Simulation summary

formula	space group	functional	elastic shear modulus [GPa]	Young's modulus [GPa]
Hg4Se6Si	Cc	r²SCAN+rVV10	17	45
Be35NiSe36	P1	r2SCAN	37	92